DFT results

## ordered Ta₀.₅Nb₀.₅C (P6̄m2)
DFT (PBEsol) results
formation enthalpy: -0.2 eV/atom

## HfFeCoNi (P4mm)
DFT (PBEsol) results
formation enthalpy: -0.2 eV/atom

## CCrNV (R3m)
DFT (PBE) results
formation enthalpy: -0.5 eV/atom

## BaMn₂O₇Y₂ (I4/mmm)
PBE+U results
formation enthalpy: -3.0 eV/atom

## MgMn7Cr4O16 (C2)
PBE+U results
formation enthalpy: -2.3 eV/atom

## ordered Ge₀.₉Si₀.₁ (I4̄m2)
r2SCAN+rVV10 results
remark: doubtful: it includes the strain energy of another functional's geometry
formation enthalpy: 0.0 eV/atom

## ordered Sc₀.₂₅In₀.₂₅Al₀.₅N (P1), P1 chemical order, 56% hetero-pairs
DFT (PBE) results
formation enthalpy: -1.0 eV/atom

## Heusler AlRu₂Ti (Fm3̄m)
BLYP results
formation enthalpy: -0.8 eV/atom

## Si2C3 (R3m)
r2SCAN+rVV10 results
formation enthalpy: 0.5 eV/atom

## Ge₂LuO₆Ta (Fm3̄m)
vdW-DF-C09 results
remark: doubtful: it includes the strain energy of another functional's geometry
formation enthalpy: -2.2 eV/atom

## PdSe (Fm3̄m)
optB86b-vdW results
remark: doubtful: it includes the strain energy of another functional's geometry
formation enthalpy: -0.2 eV/atom

## SnPbZrTiO6 (Imm2)
DFT (PBEsol) results
formation enthalpy: -2.5 eV/atom

## LuMo₂V (P2/m)
r2SCAN meta-GGA results
formation enthalpy: 0.3 eV/atom

## LuNbO₈Si₂ (I4̄m2)
DFT (PBE) results
remark: doubtful: it includes the strain energy of another functional's geometry
formation enthalpy: -2.8 eV/atom

## BiNa₂NbO₆ (R3̄)
MACE-MPA-0 (machine-learned potential) results
formation enthalpy: -1.9 eV/atom

## OPPbY (P4/mmm)
MACE-MPA-0 (machine-learned potential) results
formation enthalpy: -1.3 eV/atom